Calculated properties

* MgO, Ti_{Mg}-B_{Mg} associate, charge -1, Cs symmetry, local vibrational mode: the only one, mainly a stretch of O-B: r2SCAN mode kinetic energy fraction on the defect B 0.52, modal KE fraction (O neighbour, 1.37 Å from defect B) 0.45, angle between ⟨100⟩ and the displacement of the defect B atom 11 deg
* amorphous indium zinc oxide with an atomic In:Zn ratio of 5:1, O atom (bonded to 4 In; 3.44 Å from the defect) at interstitial H (charge -1; as a hydroxyl; nearest metals Zn at 2.5 Å, In at 2.6 Å, In at 2.9 Å, In at 2.9 Å and In at 3.0 Å): r2SCAN (remark: such values missed their lab check; a learned potential made the glass; it may ionize in a larger cell; metals trap two of the electrons, and in HSE06 such forms are almost never as stable as charge +1) ¹⁷O quadrupole coupling constant (C_Q) -2.83 MHz, EFG asymmetry parameter η 0.09
* clean amorphous HfO2, C atom (bonded to 2 H, O and C) of intact adsorbed EtOH, coverage 0.84 per nm²: PBEsol ΔSCF on r²SCAN+rVV10 geometries (remark: its lab check passed, but had no case like this; one small patch, and a learned potential made the glass; at best metastable, as a reacted form is lower) C 1s binding energy (referenced to the vacuum level of the adsorbate-free surface, calibrated to one measured line) 291.89 eV
* interstitial O near the interface of SiO2 on Si0.5Ge0.5(001) strained to Si, 0.3 Å into the amorphous SiO2 from interface 1, bonded to 2 Si at charge 0, bonded to 2 Si at charge -2, Fermi level at the VBM of Si0.5Ge0.5, against O2 molecules: HSE06 (remark: one site in one model; not checked against measurements) defect formation energy in charge state 0 -3.73 eV
* OH-terminated α-cristobalite SiO2(101) with 4.9 OH nm⁻² as single silanols, reaction Ga-O-H* + InMe3 → Ga-O-InMe2* + CH4 (next cycle's ligand exchange; following O-H* + GaMe3 → O-GaMe2* + CH4 and then O-GaMe2* + H2O → O-GaMe(OH)* + CH4 and then O-GaMe(OH)* + H2O → O-Ga(OH)2* + CH4; the grafted Ga is bonded to one O and one OH of the surface), 1.63 nm² cell: transition-state theory on rev-vdW-DF2//r²SCAN+rVV10 (remark: r2SCAN+rVV10 missed its lab check on barriers; the reference surface relaxed to a lower form; the starting fragment isn't quite the equation's) log10 reaction rate (s⁻¹ per free site, from the gas, 1 Torr, 400 °C) 4.2, base-10 logarithm of the forward reaction rate constant (s⁻¹) from the adsorbed complex at 100 °C 9.5, base-10 logarithm of the forward reaction rate constant (s⁻¹) from the adsorbed complex at 200 °C 10.2, base-10 logarithm of the forward reaction rate constant (s⁻¹) from the adsorbed complex at 300 °C 10.7, base-10 logarithm of the forward reaction rate constant (s⁻¹) from the adsorbed complex at 400 °C 11.0
* bare α-Al2O3(0001), I atom (bonded to Ti) of intact adsorbed TiI4, coverage 0.73 per nm²: HSE06 ΔSCF on r²SCAN+rVV10 geometries (remark: its lab check passed, but had no case like this; partly dissociated, with a bond stretched by over 18%; at best metastable, as a reacted form is lower; less sure, as electrons probably drifted into a level that the hole pulls down) I 3d5/2 binding energy (referenced to the vacuum level of the adsorbate-free surface, calibrated to one measured line) 624.07 eV
* intermediate of the gas-phase ligand exchange Cu(acac)2 + Al(C2H5)3 → Cu(C2H5)(acac) + Al(C2H5)2(acac), doublet, with both the old and the new bonds; acac: acetylacetonate: r²SCAN-D4//ωB97X-D3(BJ) (remark: not checked against measurements) H_rel (298 K, separated reactants as zero) -93.2 kJ/mol
* gas-phase proton-transfer reaction AlCl3 + HBr → AlBrCl2 + HCl: CCSD(T)//ωB97X-D3(BJ) reaction enthalpy ΔH_r (298 K) 0.7 kJ/mol
* Si-C scission of SiF3-CH2F by OH⁻ in water, modelling a low-k film before or after plasma exposure, 3 further explicit waters, etchant at 1 mol/L, associative path: ωB97M-V/SMD//B3LYP-D4 (remark: this method missed its lab check; no saddle was found, so a constrained structure stands in for it) electronic energy of TS1 (Si–O bond formation and H transfer) relative to the separated reactants -22.3 kJ/mol
* Ge(111), with one H on each top Ge atom, after adsorbing 1.6 HCl per nm², removal of one surface atom as GeCl2(g), 1.25 nm² cell: RPBE//r²SCAN+rVV10 (remark: not checked against measurements; a rebuilt layer, which a real surface needn't reach; an upper bound) energy of removal at the most favourable site found, using surface ligands where any are needed 1.52 eV
* fluorine substituting for oxygen in amorphous indium gallium zinc oxide (In:Ga:Zn = 2:3:1), mean over sites: HISS (remark: a learned potential made the glass; not checked against measurements; some of the neutral vacancies are shallow in r2SCAN, and may ionise in a larger cell) Fermi level, counted upwards from the conduction band minimum, at which the ion takes two electrons and parts into a neutral O vacancy and a distant ion (charge +1) 0.17 eV
* surface reaction SiOC(CH3)(CHC(CH3)(O))(ads) → acac(ads) + Si(ads) on Ir(100), acac: acetylacetonate: harmonic transition-state theory on r²SCAN+rVV10//rev-vdW-DF2 (remark: the same calculation in rev-vdW-DF2 missed its lab check on barriers; the barrier may be too low, as DFT didn't follow the whole path) log10(k_f/s⁻¹) at 200 °C 6.3, log10(k_f/s⁻¹) at 300 °C 7.4, log10(k_f/s⁻¹) at 400 °C 8.2, common logarithm of the rate constant of the back reaction in s⁻¹ per site, at 300 °C and unit coverages 5.0
* clean, 2×1-reconstructed (001) face of silicon, band of the Ge-O stretch of OH bonded to Ge (one mode per cell) at the reacting site after the step H2O(g) → OH* + H* (at neighbouring atoms of two dimers in one row (bare Ge and bare Ge)), 2.4 nm² cell: rev-vdW-DF2 (remark: the product may have lower forms) harmonic vibrational frequency 602 cm-1
* homogeneous gas reaction in which TiHF3 and AlH3 swap ligands to yield TiH2F2 and AlH2F: ωB97X-D3(BJ) R_Ti–F (reacting bond in reactant 1) 1.75 Å, Ti–F Mayer bond order in the first reactant (reacting bond) 0.98, Hirshfeld partial charge on the Ti atom of the first reactant 0.75 e, reacting Al-H bond distance in reactant 2 1.59 Å, Al–H Mayer bond order in the second reactant (reacting bond) 0.95, q(Al) (Hirshfeld, second reactant) 0.49 e
* O-site N dopant in low-density a-InGaZnO4 (4.75 g/cc), at an O site originally bonded to Ga at 1.84 Å, In at 2.04 Å, In at 2.11 Å: HSE06 (remark: a learned potential made the glass; not checked against measurements, and a related check on crystals missed; a single hole may be bound too weakly; one site in one model) effective electron correlation energy (U) -0.21 eV
* thermal three-pulse ALD of Ru on Ru(10-15): Ru(PhEt)(chd) first, O3 second, H2 third, doses: 10 Pa for 2 s then 100 Pa for 10 s then 100 Pa for 10 s, with 5 s purges, PhEt: ethylbenzene, chd: 1,3-cyclohexadiene: a mean-field microkinetic model on RPBE//rev-vdW-DF2 (worse than guessing on published processes) (remark: this model missed its lab check; every site acts as a step edge in the model; the precursor already loosens a ligand as it lands; the model has no sink for the precursor's carbon, so any that stays limits growth; the window has gaps) T_low of the atomic layer deposition window, scanned from 50 to 400 °C 75 °C